GGA-PBEsol predicts that Cu substituting for Ni in NiWO4 in P2/c (1 in 4) (remark: doubtful: the moment doesn't fit the electron count, so bands are partly filled on this k-mesh) has a theoretical widest gap near the Fermi level of 0.322 eV and a theoretical gap between filled and empty levels of 0.000 eV. Experimentally, undoped NiWO4 (wolframite, P2/c) has a band gap of 2.97 eV.
GGA-PBEsol gives the (110) surface of AuZn4Ga in P4/mmm (9.7 Å film) a work function of 4.4 eV.
r²SCAN predicts that the (100) facet of ZnMgO2 in #129 (4.5 Å thin film) has an electron affinity of 3.9 eV.
HSE predicts that a V_Ti[0] center in Al4Co2TaTi in #99 (relative to the pure elements, supercell of 32 atoms) (remark: doubtful: it includes the strain energy of another functional's geometry) has a formation energy of 3.1 eV.
r²SCAN predicts that a Cl_Se center (next to 2 Pt and 1 Ta) in a sheet of PtTaS2Se2 (x_Cl = 25%) (remark: doubtful) has a work function of 5.4 eV.
SevenNet-l3i5 (machine-learned potential) gives a Pd_Ni center in Ni2Pt9Co in #123 (substitution level 1/8) a substitution energy of 0.2 eV.
DD-PBE0 gives a V_Na[0] center in Ba3NaSbO6 in #167 (simulation box of 44 atoms) a theoretical gap between filled and empty levels of 0.000 eV, a net spin moment of the cell of 1 μB and a largest spin moment on one atom of 0.115 μB.
SOGGA predicts that AuCrHfSi2 in #119 has a density of states within about 0.4 eV of the Fermi level of 0.707 states/eV per atom, a spin polarisation near the Fermi level of -27.31 % and a largest spin moment on one atom of 2.059 μB.
HSE predicts that the (110) surface of MgScCu2 in Fm-3m (8.9 Å film) (remark: doubtful: it includes the strain energy of another functional's geometry) has a surface energy of 1.3 J/m².
r²SCAN predicts that Sn4TaS6Se4 in #156 has a density of states within about 0.4 eV of the Fermi level of 0.171 states/eV per atom.
DD-r2SCANH gives Cu substituting for Hg in Cd2HgZnS4 in Pm (1 in 4) (remark: doubtful) a theoretical widest gap near the Fermi level of 1.024 eV.
HSE gives Cr9Mo4 in #166 a volume of 13 Å³ per atom.
r2SCAN+D3(BJ)-ATM predicts that the (11-20) surface of AgZnGa in P3m1 (7.3 Å film) has a surface energy of 0.9 J/m².
r²SCAN gives Lu3Sc3In2O in Fmm2 a density of states within about 0.4 eV of the Fermi level of 0.936 states/eV per atom and an energy of mixing from Sc6In2O and Lu6In2O in the Fm-3m structure of 8.965 meV/atom.
MACE-MPA-0 (machine-learned potential) gives Fe8V in #139 a bulk modulus of 197 GPa.
SevenNet-0 (machine-learned potential) predicts that BiSc5Se4 in #71 has a shear modulus (Hill average) of 21.95 GPa, a Young's modulus (Hill average) of 59.99 GPa, a Poisson's ratio (Hill average) of 0.367, a longitudinal speed of sound in a polycrystal of 4.306 km/s, a transverse speed of sound in a polycrystal of 1.975 km/s and an elastic Debye temperature of 236.0 K.
PET-OMat-S (machine-learned potential) predicts that a Hg_Zn center (8-fold site) in Zn4CoSc5 in #123 (substitution level 1/16) has a substitution energy of 0.0 eV.
rev-vdW-DF2 predicts that W2C in P-31m has a density of states within about 0.4 eV of the Fermi level of 0.558 states/eV per atom.
GAM predicts that a V_Se[0] center (next to 1 Cu and 3 In) in In4BiCuSe8 in #160 (relative to the pure elements, supercell of 28 atoms) (remark: doubtful: it includes the strain energy of another functional's geometry) has a formation energy of 0.8 eV.
GGA-PBEsol gives the (110) surface of HfNi8 in I4/mmm (10.7 Å film) a mean distance to the nearest neighbour of 2.431 Å, a distance between the film's outermost nuclei of 8.998 Å and a shortest distance between two atoms of 2.388 Å.
PET-OMat-S (machine-learned potential) gives a Pt_Ga[0] center (site 1 of 3) in Ga4Pd3PtSr2 in #115 (relative to the pure elements, supercell of 30 atoms) a formation energy of 0.2 eV.
PET-MAD-S 1.6 (machine-learned potential) predicts that Bi3Mg3Ga2 in #69 (remark: doubtful: the cell and its end members may not have kept one structure) has an energy of mixing from GaBi3 and GaMg3 in the Pm-3m structure of -56.58 meV/atom.
HSE06+D3(BJ) gives Zn substituting for Te in hexagonal GaTe in P63/mmc (1 in 16) a theoretical gap between filled and empty levels of 0.000 eV.
SOGGA11 gives Pb8Bi4I3Br in R-3m (remark: doubtful: it includes the strain energy of another functional's geometry) a formation energy of -0.1 eV per atom.